Simulation summary

Q: What does r2SCAN give for tetragonal SrCd2Ge2 (space group I4/mmm)?
A: The lattice parameter a is 4.542 Å and the c lattice constant is 11.60 Å.
When it is measured, a = 4.56, c = 11.63 Å (ThCr2Si2 type, X-ray diffraction).

Task: estimate the rVV10 result for a two-dimensional structure of rhombohedral CaMgP2Se6 (space group R3) (2-layer-thick film).
Answer: hole effective mass (harmonic mean over directions) 0.841 m0